Simulation summary

Cu_5 supported on non-terminated Si(100) with a p(2×2) buckled-dimer structure, lowest-lying isomer found, unreacted with the support by r2SCAN+rVV10 (remark: this method missed its lab check; rests on an intact structure that is metastable against reacting with the surface) => −E_form per atom of the adsorbed cluster, relative to isolated adatoms (positive = stable) 0.25 eV, ΔE per atom relative to bulk metal 0.45 eV, E_b = (E_slab + n E_atom − E_cluster/slab)/n 3.68 eV, energy required to break up into separate 3- and 2-atom clusters on the surface 0.42 eV